DFT results

formula  system  method  isotropic ¹⁴N hyperfine coupling a [MHz]  axial ¹⁴N hyperfine coupling b (A∥ = a + 2b) [MHz]  quadrupole coupling eQVzz/h of ¹⁴N [MHz]  net spin on the atom (in its Voronoi cell) [electrons]
AlN  Ag-for-Al substitution, charge 0, spin 1, about C1 symmetry, nucleus: N with 3 Al at 1.83 to 1.87 Å and 1 Ag at 2.12 Å, 3.49 Å from the atom with the most spin  PBEsol on HSE06 geometries  3.28  4.96  2.17  0.239
GaN  Be-for-Ga substitution paired with a Mn-for-Ga substitution, charge +1, spin 1, about Cs symmetry, nucleus: N with 1 Mn at 1.83 Å and 3 Ga at 2.02 to 2.04 Å, 1.83 Å from the atom with the most spin, mean of 2 alike  DD-PBE0 on HSE06 geometries  -2.56  -1.95  1.11  -0.038